First-principles data

* MoB [I41/amd], (105) surface: PBEsol vacuum work function 5.04 eV
* (11-20) NbBe2 surface [P6_3/mmc]: r2SCAN+rVV10 vacuum work function 4.75 eV
* Y3Pd2Zn9 [Immm], (123) surface: r2SCAN vacuum work function 3.92 eV
* (20-23) α-Pr surface: r2SCAN vacuum work function 2.93 eV [experiment: Pr (hexagonal, P63/mmc): work function = 2.7 eV (photoelectric)]